First-principles data

At the r²SCAN level, tetragonal Ba2V2O5 (space group P4/mmm, no. 123) shows a V/N of 13.6 A^3/atom.
At the PET-OMat-S (machine-learned potential) level, tetragonal DyCuPb (space group P42/mmc, no. 131) shows a V/N of 25.4 A^3/atom.